3R beta-CuSCN; r²SCAN; Kurtz–Perry effective second-harmonic generation coefficient dKP 13.5 pm/V; largest nonlinear optical coefficient d with fundamental and second harmonic polarised in the same direction 31.0 pm/V; Miller's ratio 0.290 pm/V